Simulation summary

Formula & Case & Theory & Remark & O 1s binding energy shift in the initial-state approximation, relative to the O mean in the pristine film [eV] & Initial-state oxygen 1s core-electron binding energy minus that of the same atom without the defect [eV] \\
\hline
a-InGaZnO$_4$ & O atom (bonded to 1 Ga and 2 Zn; to 2 Ga and 1 Zn without the defect; 1.70 Å from the defect) at an O vacancy holding one H (charge +1; as H on metal; the missing O was bonded to 2 Ga and 2 Zn; nearest metals Zn at 1.7 Å, Ga at 1.7 Å, Ga at 2.3 Å, Zn at 2.6 Å and Zn at 3.6 Å) & r2SCAN meta-GGA & not checked against measurements; a learned potential made the glass; without the cell's charged background, about 0.2 eV higher per unit of positive charge; with the core hole its sign may differ & 0.21 & -0.03 \\
amorphous In-Ga-Zn oxide (In:Ga:Zn = 2:1:1) & O atom (bonded to 4 In; 3.99 Å from the defect) at an O vacancy (charge +2; the missing O was bonded to 3 In and 1 Zn; nearest metals Zn at 2.1 Å, In at 2.2 Å, In at 2.8 Å, In at 2.9 Å and Ga at 3.1 Å) & r2SCAN meta-GGA & not checked against measurements; a learned potential made the glass; includes a lasting rearrangement of the glass; without the cell's charged background, about 0.2 eV higher per unit of positive charge; with the core hole its sign may differ & 0.41 & 0.08 \\